Calculated properties

| compound | system | functional | remark | dissociation energy at 0 K [eV] |
|---|---|---|---|---|
| gas-phase dissociation Si(tBu)Cl2⁺ → Si(tBu)Cl + Cl⁺ | - | ωB97M-V//ωB97X-D3(BJ) | not checked against measurements | 9.42 |
| CClBr<sub>3</sub>⁺(g) dissociating from its rearranged geometry to CClBr<sub>2</sub>⁺(g) and Br(g) | - | ωB97M-V//ωB97X-D3(BJ) | not checked against measurements; the ion is at best metastable | -0.07 |
| gas-phase dissociation SnCl3(SMe)⁺ → SnCl3⁺ + SMe | - | ωB97M-V//ωB97X-D3(BJ) | not checked against measurements | 2.05 |
| reaction GeF<sub>3</sub>⁺(g) → GeF<sub>2</sub>⁺(g) + F(g) | - | ωB97M-V//ωB97X-D3(BJ) | not checked against measurements | 4.19 |
| the gas-phase dissociation SnCl3(OH)⁻ → SnCl2(OH) + Cl⁻ | - | ωB97M-V//ωB97X-D3(BJ) | not checked against measurements | 2.27 |
| gas-phase dissociation Ru(acac)(CO)⁺ → Ru(acac)⁺ + CO | acac: acetylacetonato | ωB97M-V//ωB97X-D3(BJ) | not checked against measurements | 1.68 |
| the gas-phase dissociation ScCl3(OMe2)⁺ → ScCl2(OMe2)⁺ + Cl | - | ωB97M-V//ωB97X-D3(BJ) | not checked against measurements | 1.27 |
| the gas-phase dissociation CHClBrI⁻ (in loosely held pieces) → CHClI + Br⁻ | - | ωB97M-V//ωB97X-D3(BJ) | not checked against measurements | 0.72 |
| B(CO)⁺(g) → B(g) + CO⁺(g) | - | ωB97M-V//ωB97X-D3(BJ) | not checked against measurements; unsure, as CCSD(T) disagrees | 6.76 |
| reaction NHCl⁺(g) → NCl⁺(g) + H(g) | - | ωB97M-V//ωB97X-D3(BJ) | not checked against measurements; a ground state's spin is unsure | 3.68 |
| gas-phase dissociation SiEt2Cl2⁺ → SiEt2Cl⁺ + Cl | - | ωB97M-V//ωB97X-D3(BJ) | not checked against measurements | 1.88 |
| the gas-phase dissociation PO2F⁺ → PO2⁺ + F | - | ωB97M-V//ωB97X-D3(BJ) | not checked against measurements | 3.23 |